{"formula": "clean (100) surface of TiN", "case": "F atom (bonded to Ti of the surface; one of 2 alike) of reacted XeF2 (split into Xe (on Ti) and 2 × F (on Ti)), coverage 0.86 × 10¹⁴ cm⁻²", "xc": "r2SCAN+rVV10", "remark": "other products may be lower", "F–Ti bond length to the surface [Å]": 1.82, "vertical position with respect to the top non-H surface atom prior to adsorption [Å]": 2.0}
{"formula": "fluorinated rutile TiO2(110), with 5.2 terminal F and 5.2 bridging F per nm²", "case": "surface F atom (bonded to Ti; level with the surface's top heavy atom; one of 6 alike)", "xc": "r2SCAN+rVV10", "remark": "one of several forms of this termination; the surface is metastable, as it has a lower form", "r(F-Ti) [Å]": 1.76}